At the r2SCAN+rVV10 level, trigonal ScZr2ICl6 [P312] shows a formation energy of -2.0 eV per atom.
According to r2SCAN, orthorhombic Li3Al2H8(BH4) [Pnma] has a formation energy of -0.2 eV per atom.
According to r2SCAN, SrO [Cm] has a formation energy of -2.8 eV per atom. In experiments on SrO (NaCl type, Fm-3m), the formation enthalpy is -592 kJ/mol (298 K).
According to r2SCAN, cubic TaRu2B [Fm-3m] has a formation energy of -0.1 eV per atom.
According to r2SCAN, cubic AcNiO3 [Pm-3m] has a formation energy of -2.5 eV per atom.
According to r2SCAN+rVV10, KFeSb2 [Pmma] has a formation energy of -0.2 eV per atom.
According to r2SCAN, orthorhombic Rb3Al2(PO4)3 [Cmc21] has a formation energy of -2.7 eV per atom.
According to r2SCAN+rVV10, tetragonal SnBr2 [P4322] has a formation energy of -0.8 eV per atom. In the lab, SnBr2 (Pnma) shows a formation enthalpy of -259 kJ/mol.